the aqueous cleavage of the Si-Si bond of SiH3-SiH3 (a cluster model of silicon) by F⁻, 4 further explicit waters, etchant at 1 mol/L, associative path by DLPNO-CCSD(T)/CBS//B3LYP-D4 plus ωB97M-V/SMD solvation (remark: this method missed its lab check; rough, as its top isn't a saddle) → activation free energy at 25 °C (largest rise from the reactants or any earlier minimum) 89.7 kJ mol⁻¹, log10 of the per-bond transition state theory rate in s⁻¹ at 25 °C in 1 M etchant -2.9
HF attack on SiH(OH)2-H with Si–H cleavage in water, 3 further explicit waters, etchant at 1 mol/L, an alternative to the lowest path found, associative path by ωB97M-V/SMD//B3LYP-D4 (remark: this method missed its lab check; a structure keeps a stray imaginary mode) → activation free energy at 25 °C (largest rise from the reactants or any earlier minimum) 72.9 kJ mol⁻¹
wet-etch step in which aqueous HF2⁻ and NH4⁺ together break the Ge-Si bond of the SiGe model GeH(SiH3)(OH)-SiH3, 3 further explicit waters, etchant at 1 mol/L, its parts already together, an alternative to the lowest path found, direct path with no adduct by PBE0-D3(BJ)/SMD//B3LYP-D4 (remark: this method missed its lab check; ωB97M-V's barriers for Ge and SiGe are far above those from measured etch rates) → activation free energy at 25 °C (largest rise from the reactants or any earlier minimum) 149.7 kJ mol⁻¹
combined attack of HF and H3O⁺ on a SnF3-OSn(OH)3 cluster representing SnO2 with Sn–O bond rupture in aqueous medium, 3 further explicit waters, etchant at 1 mol/L, its parts already together, a path on which the metal first binds the new group by LC-ωPBE-D3(BJ)/SMD//B3LYP-D4 (remark: this method missed its lab check; the metal has fewer neighbors than in many solids, so may react far more easily than its film; the metal may hold too few waters; ωB97M-V's barriers on metals are below measured ones; forms with a further bridge, which can be much lower, were left out) → activation free energy at 25 °C (largest rise from the reactants or any earlier minimum) 67.9 kJ mol⁻¹, log10 of the reaction rate per bond in 1/s from the Eyring equation at 25 °C with the preassociated etchant complex at 1 M 0.9